crystal & system & method & remark & result \\
\hline
amorphous InGaZnO$_{4}$ with a low mass density of 5.53 g cm⁻³ & O atom (of those within 4 Å) whose 1s level changes most at an O vacancy (charge 0) & LAK with a full core hole on r2SCAN geometries & such values missed their lab check; a learned potential made the glass; some sites may ionize in a larger cell; some sites include a lasting rearrangement of the glass & shift of the centroid of the O K-edge absorption (relative to the same atom without the defect, mean over 16 sites) 0.05 eV; shift of the centroid of the O K-edge absorption (relative to the same atom without the defect, lowest of 16 sites) -0.23 eV; shift of the centroid of the O K-edge absorption (relative to the same atom without the defect, highest of 16 sites) 0.31 eV; scatter (1σ) of the shift of the centroid of the O K-edge absorption (over 16 sites) 0.16 eV; shift of the centroid of the O K-edge absorption (relative to the same atom without the defect, mean over the 3 sites where it's bonded to 2 Ga and 1 Zn) 0.06 eV; shift of the centroid of the O K-edge absorption (relative to the same atom without the defect, mean over the 5 sites where it's bonded to 1 In, 1 Ga and 1 Zn) -0.02 eV \\
amorphous indium zinc oxide with an atomic In:Zn ratio of 1:1 & hydroxyl's O at interstitial H (charge +1) & r2SCAN with a full core hole & such values missed their lab check; a learned potential made the glass; some sites aren't minima in HSE06; most sites include a lasting rearrangement of the glass & shift of the centroid of the O K-edge absorption (relative to the same atom without the defect, mean over the 3 sites where it's bonded to 1 In and 2 Zn) 1.03 eV; shift of the centroid of the O K-edge absorption (relative to the same atom without the defect, mean over the 3 sites where it's bonded to 3 Zn) 0.90 eV \\
amorphous In-Ga-Zn-O (In:Ga:Zn = 2:1:2) & hydroxyl's O at interstitial H (charge +1) & r2SCAN with a full core hole & such values missed their lab check; a learned potential made the glass; some sites aren't minima in HSE06; some sites include a lasting rearrangement of the glass & shift of the centroid of the O K-edge absorption (relative to the same atom without the defect, mean over 14 sites) 0.97 eV; shift of the centroid of the O K-edge absorption (relative to the same atom without the defect, lowest of 14 sites) 0.58 eV; shift of the centroid of the O K-edge absorption (relative to the same atom without the defect, highest of 14 sites) 1.45 eV; scatter (1σ) of the shift of the centroid of the O K-edge absorption (over 14 sites) 0.24 eV; shift of the centroid of the O K-edge absorption (relative to the same atom without the defect, mean over the 3 sites where it's bonded to 2 In and 1 Zn) 1.19 eV; shift of the centroid of the O K-edge absorption (relative to the same atom without the defect, mean over the 3 sites where it's bonded to 1 In and 1 Zn) 0.82 eV \\
amorphous In-Ga-Zn oxide (In:Ga:Zn = 4:2:3) & hydroxyl's O at interstitial H (charge +1) & r2SCAN with half a core hole & such values missed their lab check; a learned potential made the glass; some sites aren't minima in HSE06; some sites include a lasting rearrangement of the glass & shift of the centroid of the O K-edge absorption (relative to the same atom without the defect, mean over 16 sites) 1.42 eV; shift of the centroid of the O K-edge absorption (relative to the same atom without the defect, lowest of 16 sites) 1.15 eV; shift of the centroid of the O K-edge absorption (relative to the same atom without the defect, highest of 16 sites) 1.90 eV; scatter (1σ) of the shift of the centroid of the O K-edge absorption (over 16 sites) 0.20 eV; shift of the centroid of the O K-edge absorption (relative to the same atom without the defect, mean over the 3 sites where it's bonded to 2 In and 1 Zn) 1.50 eV; shift of the centroid of the O K-edge absorption (relative to the same atom without the defect, mean over the 6 sites where it's bonded to 1 In and 2 Zn) 1.36 eV \\